Calculated properties

Crystal; Symmetry; Theory; Bulk modulus B [GPa]
SnGe2SiO8; Imm2, no. 44; MACE-MPA-0 (machine-learned potential); 211